Computed values

WMoN2 in P-3m1 by optB88-vdW → D(E) averaged from about 0.2 eV below to about 0.2 eV above EF 0.465 states/eV per atom, average Fermi velocity 7.002 10⁵ m/s
LaCrO₂S in P4/mmm by r2SCAN (remark: not the ground state) → D(E) averaged from about 0.2 eV below to about 0.2 eV above EF 0.087 states/eV per atom, degree of spin polarisation around EF 95.80 %, maximum spin magnetic moment on a single atom 2.746 Bohr magnetons
Cd₂NF in R3̄m, uniaxial strain ∥ [0001]: +1.5%, transverse dimensions constant by WC → D(E) averaged from about 0.2 eV below to about 0.2 eV above EF 0.167 states/eV per atom, average Fermi velocity 2.296 10⁵ m/s
Sr₂SnNbO₆ in P4/mmm by PBE → D(E) averaged from about 0.2 eV below to about 0.2 eV above EF 0.286 states/eV per atom
HfTa₃C₂N₂ in P3m1, -2.4% [0001] uniaxial strain by RPBE → D(E) averaged from about 0.2 eV below to about 0.2 eV above EF 0.389 states/eV per atom
Ni3Ag3Sn2 in Pm, +1.2% biaxial strain in the (001) plane by PBEsol → D(E) averaged from about 0.2 eV below to about 0.2 eV above EF 0.509 states/eV per atom
WAs in I4₁md by PBEsol → D(E) averaged from about 0.2 eV below to about 0.2 eV above EF 0.628 states/eV per atom, average Fermi velocity 4.102 10⁵ m/s, Hill shear modulus 86.61 GPa, Hill-averaged Young's modulus 229.9 GPa, elastic stiffness coefficient c11 332.7 GPa, elastic stiffness coefficient c12 199.4 GPa
Co₃Ni₄Cu₃ in P3m1, -3% (0001) biaxial strain, out-of-plane dimension fixed by PBEsol → D(E) averaged from about 0.2 eV below to about 0.2 eV above EF 0.885 states/eV per atom, degree of spin polarisation around EF -55.13 %, maximum spin magnetic moment on a single atom 1.647 Bohr magnetons, strain energy Es 33.73 meV atom⁻¹, avg. in-plane stress (+ = tension) -18.39 GPa